Simulation summary

crystal  symmetry  case  functional  remark  defect formation energy [eV]
rhombohedral ordered SnS0.5Se0.5  R3m, #160  neutral sulfur-on-tin antisite (next to 3 S), relative to the pure elements, supercell of 28 atoms  PET-MAD-S 1.6 (machine-learned potential)  doubtful: it includes the strain energy of another functional's geometry  1.05
hexagonal AmCl3  P6_3/m, #176  neutral lithium at an interstitial site, relative to the pure elements, supercell of 24 atoms  r2SCAN  doubtful: the cells may be in different spin or electronic states, so their differences needn't come from the stated change  -3.88
trigonal CaInGaF6  P312, #149  neutral lithium at an interstitial site, relative to the pure elements, supercell of 27 atoms  r2SCAN  -  -1.36
tetragonal Ta3Ge2  P4/mbm, #127  neutral missing tantalum atom (6-fold site), supercell size: 30 atoms, chemical potential limit: Ge-rich  MACE-MPA-0 (machine-learned potential)  -  0.45
rhombohedral Y5C  R-3m, #166  neutral missing carbon atom, supercell size: 24 atoms, chemical potential limit: Y-rich  HSE06  doubtful: it includes the strain energy of another functional's geometry  0.46
Sc4In2AlN7  Cm  neutral In vacancy (site 2 of 2), 42-atom cell, from the pure elements  rev-vdW-DF2  doubtful: it includes the strain energy of another functional's geometry  4.51
tetragonal Co8Ni  I4/mmm, #139  neutral nickel-on-cobalt antisite (next to 10 Co and 2 Ni), supercell size: 27 atoms, chemical potential limit: Co-rich  r2SCAN  -  0.26
tetragonal MgZr2In  I4/mmm, #139  neutral nitrogen at an interstitial site, relative to the pure elements, supercell of 32 atoms  PET-OMAD-S (machine-learned potential)  -  -2.89
rhombohedral Ti4C3O  R-3m, #166  neutral missing titanium atom (next to 3 C and 3 O), relative to the pure elements, supercell of 32 atoms  PBEsol  -  3.87
trigonal ordered WS0.5Se0.5Te  P3m1, #156  neutral sulfur-on-selenium antisite, relative to the pure elements, supercell of 24 atoms  rev-vdW-DF2  -  -0.52
ScRh6As4  P-6m2  neutral As vacancy (9-fold site), 33-atom cell, from the pure elements  HSE06  doubtful: it includes the strain energy of another functional's geometry  3.27
monoclinic W2N3  Cm, #8  neutral missing nitrogen atom (site 2 of 4), supercell size: 30 atoms, chemical potential limit: W-rich  HSE06  doubtful: it includes the strain energy of another functional's geometry  1.98